DFT results

According to rev-vdW-DF2, the band of the rock of PH2 bonded to Si (one mode per cell) at the reacting site after the step PH3(g) → PH2* + H* (at two bonded surface atoms (bare Si and bare Si)) on Si(110) covered with hydrogen except at the reacting site (supercell cross-section 1.3 nm²) (remark: not checked against measurements; the product may have lower forms) has an IR intensity per cell with the field normal to the surface of 0.0 km/mol.

At the PBEsol level, the band of the antisymmetric Si-O stretch of O bonded to two Si (one mode per cell) at the reacting site after the step O-H* + SiMe3Cl → O-SiMe2Cl* + CH4 on α-cristobalite SiO₂(101) slab bearing 4.9 single silanols (≡Si-OH) per square nanometer of surface (supercell cross-section 1.6 nm²) (remark: not checked against measurements; the product may have lower forms; rough, from few k-points) shows an infrared band strength per cell, summed over the two in-plane axes of 33 km/mol.

According to r²SCAN+rVV10, the band of the N-H stretch of NH bonded to two Si (2 modes per cell) on amorphous Si₂N₂O with 1.7 NH₂/nm², 3.4 OH/nm² and 3.4 NH/nm² (supercell cross-section 1.2 nm²) (remark: not checked against measurements; one small patch, and a learned potential made the glass) has an IR intensity per cell with the field normal to the surface of 27 km/mol.

At the r²SCAN+rVV10 level, the band of the C-C stretch of CH3 bonded to C (mixed with the wag of CH2 bonded to C and Si; one mode per cell) at the reacting site after the step N-H* + Si(nPr)Cl3 → N-Si(nPr)Cl2* + HCl on β-Si₃N₄(0001) (NH₂: 6.0 nm⁻², NH: 6.0 nm⁻²) (supercell cross-section 1.5 nm²) (remark: not checked against measurements; the product may have lower forms) shows an IR intensity per cell with the field normal to the surface of 0.0 km/mol.

According to rev-vdW-DF2, the band of the Si-O stretch of OH bonded to Si (mixed with the motion of the slab's own bonds; the higher in wavenumber of 2 such; one mode per cell) on (0001)-oriented SiC (4H polytype) with one OH bonded to each uppermost silicon atom (supercell cross-section 1.0 nm²) (remark: not checked against measurements; an idealized termination) has an IR intensity per cell with the field normal to the surface of 350 km/mol.

At the r²SCAN+rVV10 level, the band of the symmetric C-H stretch of CH3 bonded to N (one mode per cell) at the reacting site after the step N-H* + Hf(NEtMe)4 → N-Hf(NEtMe)3* + HNEtMe on AlN(101̄0) passivated with one NH₂ group on every outermost Al and one H atom on every outermost N (supercell cross-section 0.9 nm²) (remark: not checked against measurements; noisy force constants; the product may have lower forms) shows an IR intensity per cell with the field normal to the surface of 10 km/mol.

At the r²SCAN+rVV10 level, the band of the antisymmetric stretch of H bonded to two Ge (one mode per cell) at the reacting site after the step H* + H* → H2(g) (with both atoms from the first of two neighbouring top atoms that aren't dimerised (GeH-H and GeH-H); each site atom also has an outer H) on (2×1) phase of H-covered Ge(001) (supercell cross-section 2.6 nm²) (remark: not checked against measurements; this method's intensities are noisy on Si and Ge, and weak ones by twofold or more; the product may have lower forms) shows an IR intensity per cell with the field normal to the surface of 0.0 km/mol.

At the rev-vdW-DF2 level, the band of the O-H stretch of hydrogen-bonded OH bonded to Hf (one mode per cell) on amorphous HfO₂ surface with 6.7 OH groups per nm² (supercell cross-section 1.2 nm²) (remark: not checked against measurements; one small patch, and a learned potential made the glass) shows an IR intensity per cell with the field normal to the surface of 35 km/mol.

According to r²SCAN+rVV10, the band of the Ru-O stretch of O bonded to Mo and Ru (mixed with the skeletal bend at Mo bonded to Cl, two O and three Ru; Mo-Cl stretch of Cl bonded to Mo; the higher in wavenumber of 2 such; one mode per cell) at the reacting site after the step MoO2Cl2 → MoO2Cl* + Cl* on bare Ru(0001) (1.0 nm² cell) (remark: not checked against measurements; the product may have lower forms) has an IR intensity per cell with the field normal to the surface of 22 km/mol.

At the PBEsol level, the band of the O-H stretch of OH bonded to two Al (the higher in wavenumber of 2 such; 2 modes per cell) at the reacting site before the step O-H* + SiH2Cl2 → O-SiH2Cl* + HCl on hydroxyl-covered (0001) face of alpha-Al₂O₃ with 15.3 bridged OH groups/nm² (supercell cross-section 1.4 nm²) (remark: not checked against measurements) shows an IR intensity per cell with the field normal to the surface of 23 km/mol.